{"formula": "bare SnO2(110) in the rutile structure", "case": "ordered monolayer of the phosphonic acid C8H19O3P (R-PO(OH)2 → RPO3H* + H*, R = octyl, H* on a surface anion)", "xc": "optB88-vdW on rev-vdW-DF2 geometries", "remark": "not checked against measurements; sensitive to the slab's thickness; a small difference, which magnifies errors; at one density or more, a proton has passed between the heads, so the equation gives their average form; at one density or more, protons moved, so the layer isn't quite the equation's product", "ΔE per added molecule (2.33 → 3.11 molecules/nm², ΔE < 0 favorable) [eV]": -3.2}
{"formula": "Ru(0001) (clean surface)", "case": "ordered monolayer of the carboxylic acid C8H8O2 (R-COOH → RCOO* + ½ H2, R = benzyl)", "xc": "optB88-vdW on rev-vdW-DF2 geometries", "remark": "not checked against measurements; a small difference, which magnifies errors", "ΔE per added molecule (3.17 → 3.97 molecules/nm², ΔE < 0 favorable) [eV]": -2.5, "ΔE per added molecule (3.97 → 4.54 molecules/nm², ΔE < 0 favorable) [eV]": -0.1}
{"formula": "bare Al(111)", "case": "ordered monolayer of the phosphonic acid C12H11O3P (R-PO(OH)2 → RPO3H* + ½ H2, R = biphenyl-4-yl)", "xc": "optB88-vdW on rev-vdW-DF2 geometries", "remark": "not checked against measurements; a thicker slab binds a little more weakly; a small difference, which magnifies errors; at one density or more, a proton has passed between the heads, so the equation gives their average form", "ΔE per added molecule (3.63 → 4.15 molecules/nm², ΔE < 0 favorable) [eV]": -3.0, "ΔE per added molecule (4.15 → 4.84 molecules/nm², ΔE < 0 favorable) [eV]": -2.9}
{"formula": "Re(0001) (clean surface)", "case": "ordered monolayer of the phosphonic acid C4H11O3P (R-PO(OH)2 → RPO3H* + ½ H2, R = butyl)", "xc": "r2SCAN+rVV10 on rev-vdW-DF2 geometries", "remark": "not checked against measurements; a small difference, which magnifies errors", "ΔE per added molecule (3.81 → 4.36 molecules/nm², ΔE < 0 favorable) [eV]": -3.1, "ΔE per added molecule (4.36 → 5.08 molecules/nm², ΔE < 0 favorable) [eV]": -3.3}